Within SevenNet-l3i5 (machine-learned potential), Ni2Co4Al3 (#164) is found to have an elastic stiffness c11 of 280.3 GPa, an elastic stiffness c12 of 116.5 GPa, an elastic stiffness c13 of 88.37 GPa, an elastic stiffness c33 of 348.7 GPa and an elastic stiffness c44 of 30.76 GPa.
Zn8Ge (#139) was studied in PET-MAD-S 1.6 (machine-learned potential) (remark: doubtful: the cell is unstable against strain in DFT), where its elastic stiffness c11 equals 86.06 GPa, its elastic stiffness c12 equals 88.71 GPa, its elastic stiffness c13 equals 42.22 GPa, its elastic stiffness c33 equals 126.9 GPa and its elastic stiffness c44 equals -0.83 GPa.
Within MACE-MPA-0 (machine-learned potential), Pd3In2 (#164) is found to have an elastic stiffness c11 of 96.64 GPa, an elastic stiffness c12 of 105.9 GPa, an elastic stiffness c13 of 50.08 GPa, an elastic stiffness c33 of 162.8 GPa and an elastic stiffness c44 of 16.29 GPa.
Within r2SCAN, Pb4ZnS2Se3 (#166) (remark: doubtful: the cell is unstable against strain in DFT) is found to have an elastic stiffness c11 of 58.34 GPa, an elastic stiffness c12 of 70.62 GPa, an elastic stiffness c13 of 44.61 GPa, an elastic stiffness c33 of 89.30 GPa and an elastic stiffness c44 of 20.79 GPa.